Calculated properties

PBEsol predicts that BaLaSb in I4/mmm has a density of states within about 0.4 eV of the Fermi level of 1.130 states/eV per atom.
HSE06 gives neutral copper at an interstitial site (Cuᵢ) in Sr₆N₂OF₃ in #12 (36-atom supercell) (remark: doubtful: the average over energy may be far from the value at the Fermi level itself, and can even change the other way) a density of states within about 0.4 eV of the Fermi level of 0.070 states/eV per atom.
r2SCAN gives Ir₁₃AuRh₂ in #5 (dopants far apart) a density of states within about 0.4 eV of the Fermi level of 0.936 states/eV per atom.
vdW-DF2 predicts that a niobium-for-hafnium substitution (Nb_Hf) in Hf₂InN in #194 (site fraction 1/16) has a density of states within about 0.4 eV of the Fermi level of 0.369 states/eV per atom.